Simulation summary

Formula & Space group & Case & Functional & Remark & Result \\
\hline
CuAgCo & P3m1 & +3% shear strain between [11-20] and [0001] & PBEsol & - & electronic density of states near the Fermi level (within about 0.4 eV) 0.847 states/eV per atom; maximum spin magnetic moment on a single atom 1.640 Bohr magnetons; strain energy 1.761 meV atom⁻¹; shear stress τ 1.433 GPa \\
Ta6AlSiC4 & P-6m2 & - & optB88-vdW & - & electronic density of states near the Fermi level (within about 0.4 eV) 0.338 states/eV per atom \\
CoNi4Si10 & I4/m & +3% shear strain between [001] and [100] & LDA & - & electronic density of states near the Fermi level (within about 0.4 eV) 0.227 states/eV per atom; strain energy 4.166 meV atom⁻¹; shear stress τ 3.435 GPa \\
Hf$_6$C$_5$ & C2/m & - & rSCAN & - & electronic density of states near the Fermi level (within about 0.4 eV) 0.212 states/eV per atom \\
Hf3C2N & C2/m & +1.5% biaxial strain in the (010) plane & vdW-DF-C09 & - & electronic density of states near the Fermi level (within about 0.4 eV) 0.199 states/eV per atom \\
Sn$_3$CuAu$_2$ & P$\bar{3}$m1 & +1.5% uniaxial strain along [0001], other dimensions held & PBE & - & electronic density of states near the Fermi level (within about 0.4 eV) 0.347 states/eV per atom \\
MnIr & C2/m & - & vdW-DF-cx & - & electronic density of states near the Fermi level (within about 0.4 eV) 0.931 states/eV per atom; maximum spin magnetic moment on a single atom 2.573 Bohr magnetons \\
V8N5 & Cmmm & - & PBE & - & electronic density of states near the Fermi level (within about 0.4 eV) 0.773 states/eV per atom \\
Fe2ScIn3S8 & R-3m & +0.75% biaxial strain in the (0001) plane & PBE & - & electronic density of states near the Fermi level (within about 0.4 eV) 0.389 states/eV per atom; spin polarization ratio near the Fermi energy -97.85 %; maximum spin magnetic moment on a single atom 3.277 Bohr magnetons; strain energy 0.907 meV atom⁻¹; half-trace of the in-plane stress tensor (compression negative) 0.951 GPa \\
Li13Ge5 & P-3m1 & on the lattice of Li13Sn5 & PBEsol & - & electronic density of states near the Fermi level (within about 0.4 eV) 0.189 states/eV per atom \\
Pd$_2$PtHfGe$_2$ & P2/m & +3.6% shear strain between [100] and [010] & rev-vdW-DF2 & - & electronic density of states near the Fermi level (within about 0.4 eV) 0.557 states/eV per atom \\
CSi$_2$ & P3m1 & - & rev-vdW-DF2 & - & electronic density of states near the Fermi level (within about 0.4 eV) 0.200 states/eV per atom \\
Si$_5$C$_7$ & Amm2 & at 1 GPa & LDA & - & electronic density of states near the Fermi level (within about 0.4 eV) 0.230 states/eV per atom \\
CrFe$_2$O$_4$ & C2/c & on the lattice of Mn2CrO4 & vdW-DF-cx & - & electronic density of states near the Fermi level (within about 0.4 eV) 0.726 states/eV per atom; spin polarization ratio near the Fermi energy -14.50 %; maximum spin magnetic moment on a single atom 3.587 Bohr magnetons \\
Mo$_2$V$_2$Ge$_3$Si$_5$ & Amm2 & on the lattice of Nb2Mo2Ge3Si5 & revTPSS & - & electronic density of states near the Fermi level (within about 0.4 eV) 0.382 states/eV per atom \\
Nb$_5$HfN$_6$ & Cmmm & - & WC & - & electronic density of states near the Fermi level (within about 0.4 eV) 0.441 states/eV per atom \\
Cr$_3$Mo$_4$TiN$_8$ & P3m1 & at 2 GPa & optB86b-vdW & - & electronic density of states near the Fermi level (within about 0.4 eV) 0.565 states/eV per atom \\
NbSiCSn & Cm & at 0.5 GPa & PBEsol & - & electronic density of states near the Fermi level (within about 0.4 eV) 0.453 states/eV per atom \\
MgCdW2O6 & Pmn21 & - & SCAN & - & electronic density of states near the Fermi level (within about 0.4 eV) 0.342 states/eV per atom \\
GeCo & Pm$\bar{3}$m & spins alternating (001) planes & PBE & - & electronic density of states near the Fermi level (within about 0.4 eV) 0.783 states/eV per atom; maximum spin magnetic moment on a single atom 0.632 Bohr magnetons; total energy with respect to the ferromagnetically initialised solution 42.00 meV per Co atom \\
Co$_{11}$Ti$_5$ & P4mm & +1.6% biaxial strain in the (100) plane & PBEsol & - & electronic density of states near the Fermi level (within about 0.4 eV) 1.151 states/eV per atom; spin polarization ratio near the Fermi energy -34.47 %; maximum spin magnetic moment on a single atom 1.110 Bohr magnetons; strain energy 3.446 meV atom⁻¹; half-trace of the in-plane stress tensor (compression negative) 3.266 GPa \\
MoW$_2$NbSe$_8$ & Pmm2 & +3% uniaxial strain along [001] & PBE+D3(BJ) & doubtful & electronic density of states near the Fermi level (within about 0.4 eV) 0.264 states/eV per atom \\
Ta3C2Si & P63/mmc & -1.5% biaxial strain in the (0001) plane, other dimensions held & PBEsol & - & electronic density of states near the Fermi level (within about 0.4 eV) 0.416 states/eV per atom; strain energy 10.56 meV atom⁻¹; half-trace of the in-plane stress tensor (compression negative) -9.225 GPa \\
Ga$_3$Y & Pm$\bar{3}$m & - & PBEsol & - & electronic density of states near the Fermi level (within about 0.4 eV) 0.367 states/eV per atom \\
ReMo$_3$S$_8$ & Imm2 & at 1 GPa & PBE+D3(BJ) & - & electronic density of states near the Fermi level (within about 0.4 eV) 0.242 states/eV per atom \\
TiMo2SnS8 & C2/m & +1.6% biaxial strain in the (001) plane, other dimensions held & PBE & - & electronic density of states near the Fermi level (within about 0.4 eV) 0.509 states/eV per atom; strain energy 2.971 meV atom⁻¹; half-trace of the in-plane stress tensor (compression negative) 1.607 GPa \\
CGeSi & P3m1 & - & PBEsol & - & electronic density of states near the Fermi level (within about 0.4 eV) 0.171 states/eV per atom \\
Ni$_4$CdZnO$_8$ & F$\bar{4}$3m & - & LDA & - & electronic density of states near the Fermi level (within about 0.4 eV) 0.612 states/eV per atom; spin polarization ratio near the Fermi energy 53.80 %; maximum spin magnetic moment on a single atom 0.625 Bohr magnetons \\
ordered W$_{0.5}$Mo$_{0.5}$N & P3m1 & P3m1 order with 12% unlike pairs & PBE+SOC & - & electronic density of states near the Fermi level (within about 0.4 eV) 0.390 states/eV per atom \\
ordered Ta$_{0.875}$Nb$_{0.125}$C & C2/m & - & PBE & - & electronic density of states near the Fermi level (within about 0.4 eV) 0.323 states/eV per atom; G$_{VRH}$ 215.7 GPa; E$_{VRH}$ 528.8 GPa \\
In$_2$Pt$_8$Te & P4/mmm & -1.5% biaxial strain in the (001) plane & PBE & - & electronic density of states near the Fermi level (within about 0.4 eV) 0.424 states/eV per atom \\
NiCo$_3$Si$_8$ & Cmmm & at 4 GPa & PBE & - & electronic density of states near the Fermi level (within about 0.4 eV) 0.272 states/eV per atom \\